DFT results

Nb2TaCN2 [I4mm]; SevenNet-l3i5 (machine-learned potential); cell volume per atom 11.2 Å³ per atom